Simulation summary

Nb2AlC MAX phase in P63/mmc, Cd substituting for Al, 12.5% Cd by OFR2 => D(E) averaged from about 0.4 eV below to about 0.4 eV above EF 0.387 states/eV per atom